{"compound": "product complex for the gas-phase ligand-exchange reaction IrH2F4 + AlH3 → IrH3F3 + AlH2F", "system": "total electron spin 1/2", "method": "ωB97X-D3(BJ)", "Al-F distance (bond that the reaction forms) [Å]": 1.66, "Al-F Mayer bond order (bond that the reaction forms)": 1.09}